Simulation summary

Dy2ZrS5 [Pnma], (110) surface, ending in S over 2 S, from the bulk band edges
functional: hybrid DFT (HSE06)
remark: 4f levels left out
electron affinity: 4.1 eV